NbS2Cl2 [C2/m], neutral Li interstitial, 30-atom cell
functional: HSE06
remark: doubtful
M_tot per cell: 1 μB

In3GaSe3S [P3m1], Sn substituting for In (next to 1 In and 3 S), under -2% of biaxial strain in the (0001) plane (on the ordered crystal's own axes), 8.33% Sn
functional: HSE06
remark: doubtful
M_tot per cell: 0.496 μB
largest on-site spin moment: 0.020 μB

orthorhombic ordered MoS₀.₅Se₁.₅ [Imm2], neutral V_{Mo} (next to 4 S and 2 Se), 24-site supercell
functional: r2SCAN
remark: doubtful: the moment doesn't fit the electron count, so bands are partly filled on this k-mesh
M_tot per cell: 2.133 μB
largest on-site spin moment: 0.370 μB

K3ClI2 [C2/m], neutral I vacancy, under +2.4% of biaxial strain in the (11-20) plane (on the ordered crystal's own axes), 24-atom cell
functional: PBEsol
M_tot per cell: 0.926 μB
largest on-site spin moment: 0.017 μB